Simulation summary

We ran r2SCAN on AlGa3La (space group I4mm) and found that its energy of formation is -0.52 eV per atom.
We ran r2SCAN on Ni7AsP2 (space group I4/mmm) and found that its electrons per atom (filled shells, Ni 3d) is 8.9, its band centre from the Fermi level (filled shells, Ni 3d) is -2.35 eV, its electrons per atom (filled shells, As 4s) is 1.7, its band centre from the Fermi level (filled shells, As 4s) is -12.78 eV, its electrons per atom (filled shells, As 4p) is 3.8 and its band centre from the Fermi level (filled shells, As 4p) is -5.63 eV.